SnTiO3 (Pm), Bi substituting for Sn, 1 in 6 / LDA (remark: doubtful) / net μ_spin per cell: 0.000 μB / maximum site-projected spin moment: 0.000 μB
BaCaO₂ (Pnma, no. 62), Rb on the Ba site, 1 in 8 / PBEsol (remark: doubtful: the moment doesn't fit the electron count, so bands are partly filled on this k-mesh) / net μ_spin per cell: 0.778 μB / maximum site-projected spin moment: 0.163 μB
WMoS₂Te₂ (R3m, no. 160), N on the S site (next to 3 Mo), 1 in 8 / HSE06 (remark: doubtful) / net μ_spin per cell: 0.500 μB / maximum site-projected spin moment: 0.141 μB
AlN (F-43m), Te substituting for Al, 1 in 27 / BLYP+U (remark: doubtful) / net μ_spin per cell: 0.334 μB / maximum site-projected spin moment: 0.054 μB
WMoSTe₃ (Cm, no. 8), I on the Te site (site 1 of 3), 1 in 12 / r²SCAN+rVV10 (remark: doubtful) / net μ_spin per cell: 1 μB / maximum site-projected spin moment: 0.628 μB
R-phase BiFeO₃, Hf on the Fe site, 1 in 6 / r2SCAN / net μ_spin per cell: 4.023 μB / maximum site-projected spin moment: 3.899 μB
La₂YScO₆ (R3, no. 146), Sr on the La site (site 2 of 2), 1 in 6 / PBEsol+U / net μ_spin per cell: 0.957 μB / maximum site-projected spin moment: 0.152 μB
Ba₃SrTa₂O₉ (P-3m1, no. 164), Ir on the Ta site, 1 in 4 / TASK / net μ_spin per cell: 2.014 μB / maximum site-projected spin moment: 1.212 μB
CaCrF₅ (C2/m, no. 12), Mn on the Cr site (site 1 of 2), 1 in 4 / r2SCAN / net μ_spin per cell: 1 μB / maximum site-projected spin moment: 3.711 μB
NbVO₅ (Pnma, no. 62), Hf on the Nb site, 1 in 4 / r2SCAN (remark: doubtful) / net μ_spin per cell: 1 μB
kaliochalcite (KH₃Cu₂S₂O₁₀), neutral interstitial S, 36-atom cell / PBEsol / net μ_spin per cell: 2 μB / maximum site-projected spin moment: 0.614 μB
CdHgZn₂Te₄ (Amm2, no. 38), neutral Cd vacancy defect, 32-atom cell / r2SCAN (remark: doubtful: the moment doesn't fit the electron count, so bands are partly filled on this k-mesh) / net μ_spin per cell: 1.029 μB / maximum site-projected spin moment: 0.109 μB
GaAl₃N₄ (P-4m2, no. 115), Hg on the Al site (site 2 of 2), 1 in 24 / r2SCAN / net μ_spin per cell: 1 μB / maximum site-projected spin moment: 0.151 μB
ScCr₂AlO₆ (R3, no. 146), neutral interstitial Sc, 40-atom cell / r2SCAN / net μ_spin per cell: 21 μB / maximum site-projected spin moment: 2.413 μB
trirutile-type MgTa₂O₆, Re on the Ta site, 1 in 8 / LDA / net μ_spin per cell: 1.999 μB / maximum site-projected spin moment: 1.401 μB
Zn₈S₄Se₃Te (P3m1, no. 156), Sb on the S site (site 3 of 4), 1 in 12 / r2SCAN (remark: doubtful: the moment doesn't fit the electron count, so bands are partly filled on this k-mesh) / net μ_spin per cell: 0.750 μB / maximum site-projected spin moment: 0.177 μB
CdZn₄O₅ (I-4m2, no. 119), Cu on the Cd site, 1 in 5 / LDA (remark: doubtful) / net μ_spin per cell: 0.000 μB / maximum site-projected spin moment: 0.000 μB
PrTeCl (P4/nmm, no. 129), Se on the Cl site, 25% Se / PBEsol (remark: doubtful) / net μ_spin per cell: 7.223 μB / maximum site-projected spin moment: 1.926 μB
petedunnite (CaZnSi₂O₆), Ga on the Si site, 1 in 8 / PBEsol / net μ_spin per cell: 1 μB / maximum site-projected spin moment: 0.217 μB
NpSbSe (P4/nmm, no. 129), neutral interstitial N atom, 24-atom cell / HISS / net μ_spin per cell: 29.9 μB / maximum site-projected spin moment: 3.721 μB
LiNbO3-type ZnSnO₃ (R3c, no. 161), Re on the Sn site, 1 in 8 / TASK / net μ_spin per cell: 3 μB / maximum site-projected spin moment: 2.721 μB
Na₃VO₃S (R3c, no. 161), Si on the vanadium site, 1 in 4 / r2SCAN / net μ_spin per cell: 0.999 μB / maximum site-projected spin moment: 0.291 μB
Cs₂Al₂P₂O₉ (P-1, no. 2), neutral P vacancy defect, 45-atom cell / MS2 / net μ_spin per cell: 1 μB / maximum site-projected spin moment: 0.577 μB
TlGeSbBr₆ (P312, no. 149), neutral interstitial Cu atom, 27-atom cell / HLE16 / net μ_spin per cell: 1.002 μB / maximum site-projected spin moment: 0.165 μB
CuI (P-3m1, no. 164), S on the I site, 1 in 18 / TASK / net μ_spin per cell: 0.994 μB / maximum site-projected spin moment: 0.120 μB
CaSO₄ (P6₄22, no. 181), neutral S vacancy defect, 54-atom cell / PBEsol / net μ_spin per cell: 2 μB / maximum site-projected spin moment: 0.387 μB
hexagonal Ni₃In, Ag on the In site, 1 in 6 / PBEsol (remark: doubtful) / net μ_spin per cell: 4.454 μB
AgHg₂InTe₄ (I-42m, no. 121), Bi on the Te site, 1 in 16 / PBEsol (remark: doubtful) / net μ_spin per cell: 0.428 μB / maximum site-projected spin moment: 0.073 μB
Cs₃MnH₅ (I4/mcm, no. 140), neutral Mn vacancy defect, 36-atom cell / r²SCAN+rVV10 / net μ_spin per cell: 13 μB / maximum site-projected spin moment: 3.689 μB
Ta₂WVS₈ (P-6m2, no. 187), Nb on the Ta site, 1 in 6 / rVV10 (remark: doubtful) / net μ_spin per cell: 4.501 μB
Sr₃B₂O₆ (R-3c, no. 167), Si on the B site, 1 in 8 / r²SCAN+D3(BJ)-ATM / net μ_spin per cell: 1 μB / maximum site-projected spin moment: 0.093 μB
InGa₆AlN₈ (P-4m2, no. 115), neutral Ga vacancy defect (site 2 of 2), 32-atom cell / PBEsol / net μ_spin per cell: 3.001 μB / maximum site-projected spin moment: 0.416 μB